Computed values

Calculations on polar orthorhombic (Pca21) ZrO$_{2}$ with Al on 6.25% of the cation sites and compensating vacancies on 1.56% of the O sites ((001) layer biaxially strained by +1%, one Zr$_{30}$Al$_{2}$O$_{63}$ quasirandom cell, no configurational averaging) with r2SCAN+rVV10 yield a theoretical density of 5.784 g/cm³ and an effective polar-mode frequency of 272 cm⁻¹. With r2SCAN+rVV10, we obtain for silicon-doped tetragonal-phase Hf$_{0.5}$Zr$_{0.5}$O$_{2}$ (P42/nmc), doping level 6.25% of cation sites (coherent with the (111) plane of the polar phase at 0% biaxial strain, in its own most stable orientation, one SQS supercell (Hf$_{15}$Zr$_{15}$Si$_{2}$O$_{64}$)) (remark: the tetragonal cell is distorted, and is tetragonal only on average) a theoretical density of 7.939 g/cm³ and an effective polar-mode frequency of 239 cm⁻¹. With PBEsol, we obtain for amorphous Al3Zr (melt-quenched) (remark: a learned potential made the glass) a mass density ρ of 4.01 g/cm³ and a volume change from the I4/mmm crystal with as many atoms (uncertain by 0.5 points or more) of 4.4 %. With r2SCAN+rVV10, we obtain for Y,Ta-codoped polar orthorhombic Hf$_{0.5}$Zr$_{0.5}$O$_{2}$ (Pca2₁) with 6.25% Y and 6.25% Ta on the cation sites ((001) layer biaxially strained by -2%, one Hf$_{14}$Zr$_{14}$Y$_{2}$Ta$_{2}$O$_{64}$ quasirandom cell, no configurational averaging) a theoretical density of 8.455 g/cm³ and an effective polar-mode frequency of 323 cm⁻¹. Calculations on B4 Al$_{0.67}$Sc$_{0.33}$N with 4.17% P occupancy of the anion site (fully relaxed, single Al$_{32}$Sc$_{16}$P$_{2}$N$_{46}$ SQS) with r2SCAN+rVV10 yield a theoretical density of 3.347 g/cm³, an effective polar phonon frequency perpendicular to the c axis of 593 cm⁻¹ and an effective polar phonon frequency along the c axis of 496 cm⁻¹. With r2SCAN+rVV10, we obtain for tetragonal (P42/nmc) HfO$_{2}$:Al with Al at a cation-site fraction of 12.5% and compensating V_O at an O-site fraction of 3.12% (coherent with the (111) plane of the polar phase at +2% biaxial strain, in its own most stable orientation, one SQS supercell (Hf$_{28}$Al$_{4}$O$_{62}$)) (remark: the tetragonal cell is distorted, and is tetragonal only on average) a theoretical density of 9.481 g/cm³ and an effective polar-mode frequency of 262 cm⁻¹. With r2SCAN+rVV10, we obtain for wz-GaN:Zn,Nb with 33.3% Zn and 16.7% Nb as percentages of all cation sites (fully relaxed, single Ga$_{24}$Zn$_{16}$Nb$_{8}$N$_{48}$ SQS) a theoretical density of 5.978 g/cm³, an effective polar phonon frequency perpendicular to the c axis of 502 cm⁻¹ and an effective polar phonon frequency along the c axis of 440 cm⁻¹. With PBEsol, we obtain for randomly distributed B interstitials in Ru in #194 (N$_{defects}$/N$_{sites}$ = 6.2/100) a calculated density of 12.3 g/cm³ and a volumetric strain with respect to the ideal crystal with an equal number of sites (error bar of at least 0.5 percentage points) of 4.0 %. With PBEsol, we obtain for randomly distributed Nb vacancies in Al$_{3}$Nb in #139 (D0₂₂ structure, 12.0 defects per 100 lattice sites, i.e. 48% of the Nb sublattice) (remark: a cell changed shape, which a film might not allow) a calculated density of 3.52 g/cm³ and a volumetric strain with respect to the ideal crystal with an equal number of sites (error bar of at least 0.5 percentage points) of -2.6 %. Calculations on cerium-doped tetragonal-phase ZrO$_{2}$ (P42/nmc), doping level 6.25% of cation sites (coherent with the (001) plane of the polar phase at +1% biaxial strain, in its own most stable orientation, one SQS supercell (Zr$_{30}$Ce$_{2}$O$_{64}$)) with r2SCAN+rVV10 yield a theoretical density of 6.018 g/cm³ and an effective polar-mode frequency of 180 cm⁻¹. Calculations on polar orthorhombic (Pca21) HfO2 with Lu on 3.12% of the cation sites and Ta on 3.12% of the cation sites (stress-free, one quasi-random Hf30LuTaO64 cell) with r2SCAN+rVV10 yield a theoretical density of 10.544 g/cm³ and an effective polar-mode frequency of 310 cm⁻¹. Calculations on tetragonal (P42/nmc) ZrO2 with La on 12.5% of the cation sites and Nb on 12.5% of the cation sites (stress-free, one quasi-random Zr24La4Nb4O64 cell) with r2SCAN+rVV10 (remark: the tetragonal cell is distorted, and is tetragonal only on average) yield a theoretical density of 6.140 g/cm³ and an effective polar-mode frequency of 242 cm⁻¹. With r2SCAN+rVV10, we obtain for tetragonal (P42/nmc) ZrO2 with Sc on 6.25% of the cation sites and compensating vacancies on 1.56% of the O sites (clamped to the polar phase's (111) plane at -3% biaxial strain, in its own lowest orientation, one quasi-random Zr30Sc2O63 cell) (remark: the tetragonal cell is distorted, and is tetragonal only on average) a theoretical density of 5.871 g/cm³ and an effective polar-mode frequency of 277 cm⁻¹. With PBEsol, we obtain for anti-site disordering in Mo$_{3}$Si in #223 (S$_{LRO}$ = 0.89, versus 1 for the ordered crystal and 0 for random site occupancy) a calculated density of 9.14 g/cm³ and a volumetric strain with respect to the ideal crystal with an equal number of sites (error bar of at least 0.5 percentage points) of 0.6 %. Calculations on monoclinic (P21/c) Hf0.5Zr0.5O2 with Mg on 6.25% of the cation sites and compensating vacancies on 3.12% of the O sites (clamped to the polar phase's (001) plane at 0% biaxial strain, in its own lowest orientation, one quasi-random Hf15Zr15Mg2O62 cell) with r2SCAN+rVV10 yield a theoretical density of 7.680 g/cm³ and an effective polar-mode frequency of 350 cm⁻¹. Calculations on solid HfSn(OtBu)6 (molecular crystal, P3, Z = 3 (primitive cell)) with rev-vdW-DF2 yield a density ρ of 1.604 g/cm³, a lattice constant a of 16.893 Å and a lattice constant c of 9.246 Å. With r2SCAN+rVV10, we obtain for m-Hf$_{0.5}$Zr$_{0.5}$O$_{2}$ (space group P21/c) with uncompensated oxygen vacancies at 3.12% of oxygen sites (coherent with the (111) plane of the polar phase at +2% biaxial strain, in its own most stable orientation, one SQS supercell (Hf$_{16}$Zr$_{16}$O$_{62}$)) a theoretical density of 8.241 g/cm³ and an effective polar-mode frequency of 343 cm⁻¹. With r2SCAN+rVV10, we obtain for monoclinic (P21/c) HfO2 with Ba on 3.12% of the cation sites and compensating vacancies on 1.56% of the O sites (clamped to the polar phase's (001) plane at 0% biaxial strain, in its own lowest orientation, one quasi-random Hf31BaO63 cell) a theoretical density of 10.116 g/cm³ and an effective polar-mode frequency of 339 cm⁻¹. Calculations on polar orthorhombic (Pca21) ZrO$_{2}$ with In on 6.25% of the cation sites and compensating vacancies on 1.56% of the O sites ((111) layer biaxially strained by 0%, one Zr$_{30}$In$_{2}$O$_{63}$ quasirandom cell, no configurational averaging) with r2SCAN+rVV10 yield a theoretical density of 6.053 g/cm³ and an effective polar-mode frequency of 302 cm⁻¹. Calculations on wz-GaN:Ca,Zr with 16.7% Ca and 16.7% Zr as percentages of all cation sites (fully relaxed, single Ga$_{32}$Ca$_{8}$Zr$_{8}$N$_{48}$ SQS) with r2SCAN+rVV10 yield a theoretical density of 5.302 g/cm³, an effective polar phonon frequency perpendicular to the c axis of 490 cm⁻¹ and an effective polar phonon frequency along the c axis of 420 cm⁻¹. With r2SCAN+rVV10, we obtain for cation–anion co-doped tetragonal HfO$_{2}$ (P42/nmc) with Gd on 6.25% of cation sites and F on 3.12% of anion sites (fully relaxed, single Hf$_{30}$Gd$_{2}$O$_{62}$F$_{2}$ SQS) (remark: the tetragonal cell is distorted, and is tetragonal only on average) a theoretical density of 10.346 g/cm³ and an effective polar-mode frequency of 185 cm⁻¹. Calculations on tetragonal (P42/nmc) Hf0.5Zr0.5O2 (clamped to the polar phase's (101) plane at 0% biaxial strain, in its own lowest orientation, one quasi-random Hf16Zr16O64 cell) with r2SCAN+rVV10 yield a theoretical density of 8.340 g/cm³ and an effective polar-mode frequency of 182 cm⁻¹. With r2SCAN+rVV10, we obtain for vacancy-compensated N-doped ZrO$_{2}$ (monoclinic, P21/c) with 6.25% N on anion sites and 3.12% vacancies on O sites (no applied stress or strain, modeled with a Zr$_{32}$O$_{58}$N$_{4}$ cell) a theoretical density of 5.737 g/cm³ and an effective polar-mode frequency of 353 cm⁻¹. With r2SCAN+rVV10, we obtain for Y/Ta co-doped tetragonal Hf$_{0.5}$Zr$_{0.5}$O$_{2}$ (P42/nmc) with 3.12% Y and 3.12% Ta on the cation sites (fully relaxed, single Hf$_{15}$Zr$_{15}$YTaO$_{64}$ SQS) a theoretical density of 8.301 g/cm³ and an effective polar-mode frequency of 141 cm⁻¹.